Simulation summary

compound	symmetry	method	B0 [GPa]
trigonal ordered Cd₀.₈₇₅Zn₀.₁₂₅Se	P3m1	Stillinger-Weber (force field)	55
ZrTaNb4N6	P-6m2	PBEsol	330
tetragonal Ba₄Mg₄CuAg₃	I4mm	PBEsol	23
trigonal TiSi₂S₆	P3̄1m	HSE06	114
CsRbAuBi	Ama2	PET-OMAD-S (machine-learned potential)	14
rhombohedral PdPbF₆	R3̄	PBEsol	9
SnGeSi4	P3m1	HSE06	80
orthorhombic Cd₂PbSe₂S₂	Fmm2	PET-OMAD-S (machine-learned potential)	26
monoclinic BaCu₂SiTe₃Se	Cm	SevenNet-l3i5 (machine-learned potential)	27
hexagonal Sr₂ZnAgP₂	P6̄m2	PBEsol	59
tetragonal ordered Cd₀.₂₅Zn₀.₇₅O	P4̄m2	BLYP	116
cubic Na₃TaS₄	P4̄3m	SOGGA	9